PET-OMAD-S (machine-learned potential) gives VWSi2C4 in P3m1 a formation enthalpy of 0.09 eV atom⁻¹.